BaFe2H6 in P6/mmm by r2SCAN -> σ_abs/V for a small spherical nanoparticle in water at λ = 400–700 nm 18 μm²/μm³, σ_abs/V for a small spherical nanoparticle in water at λ = 700–1350 nm 8.7 μm²/μm³
ThTe2Cl2 in C2/m by r²SCAN+rVV10 -> σ_abs/V for a small spherical nanoparticle in water at λ = 400–700 nm 18 μm²/μm³, σ_abs/V for a small spherical nanoparticle in water at λ = 700–1350 nm 3.8 μm²/μm³
Y2Rh3In in P-3m1 by r2SCAN -> σ_abs/V for a small spherical nanoparticle in water at λ = 400–700 nm 19 μm²/μm³, σ_abs/V for a small spherical nanoparticle in water at λ = 700–1350 nm 5.9 μm²/μm³
Hf5Ru4Pd in P4/mmm by r2SCAN -> σ_abs/V for a small spherical nanoparticle in water at λ = 400–700 nm 13 μm²/μm³, σ_abs/V for a small spherical nanoparticle in water at λ = 700–1350 nm 5.6 μm²/μm³
TmMgIn in P-62m by r2SCAN -> σ_abs/V for a small spherical nanoparticle in water at λ = 400–700 nm 15 μm²/μm³, σ_abs/V for a small spherical nanoparticle in water at λ = 700–1350 nm 3.2 μm²/μm³
ErCo4B in P6/mmm by r2SCAN -> σ_abs/V for a small spherical nanoparticle in water at λ = 400–700 nm 15 μm²/μm³, σ_abs/V for a small spherical nanoparticle in water at λ = 700–1350 nm 4.1 μm²/μm³
SrIr2Ga3 in Cmcm by r2SCAN -> σ_abs/V for a small spherical nanoparticle in water at λ = 400–700 nm 25 μm²/μm³, σ_abs/V for a small spherical nanoparticle in water at λ = 700–1350 nm 6.1 μm²/μm³
hexagonal ReB2 by r2SCAN -> σ_abs/V for a small spherical nanoparticle in water at λ = 400–700 nm 7.8 μm²/μm³, σ_abs/V for a small spherical nanoparticle in water at λ = 700–1350 nm 10 μm²/μm³
Ta2NbIr in Ama2 by r2SCAN -> σ_abs/V for a small spherical nanoparticle in water at λ = 400–700 nm 9.1 μm²/μm³, σ_abs/V for a small spherical nanoparticle in water at λ = 700–1350 nm 3.2 μm²/μm³
W3CrB2 in Fmm2 by r2SCAN -> σ_abs/V for a small spherical nanoparticle in water at λ = 400–700 nm 11 μm²/μm³, σ_abs/V for a small spherical nanoparticle in water at λ = 700–1350 nm 4.1 μm²/μm³
Ni3Pd5 in P4/mmm by r2SCAN -> σ_abs/V for a small spherical nanoparticle in water at λ = 400–700 nm 16 μm²/μm³, σ_abs/V for a small spherical nanoparticle in water at λ = 700–1350 nm 3.3 μm²/μm³
Y2Pd3PtGa4 in P-4m2 by r2SCAN -> σ_abs/V for a small spherical nanoparticle in water at λ = 400–700 nm 27 μm²/μm³, σ_abs/V for a small spherical nanoparticle in water at λ = 700–1350 nm 4.6 μm²/μm³